Calculated properties

Q: What does r²SCAN give for an O atom (bonded to 3 In and 1 Zn; 2.97 Å from the defect) at an O vacancy holding one H (charge -1; as H on metal; the missing O was bonded to 1 In, 1 Ga and 1 Zn; nearest metals In at 1.5 Å, Ga at 1.7 Å, Zn at 1.9 Å, Zn at 3.4 Å and Zn at 3.4 Å) in a-InGaZnO4 (low density, 5.24 g/cc) (remark: such values missed their lab check; a learned potential made the glass; metals trap two of the electrons, and in HSE06 such forms are almost never as stable as charge +1)?
A: The oxygen-17 quadrupolar coupling C_Q is 2.44 MHz and the quadrupolar asymmetry is 0.62.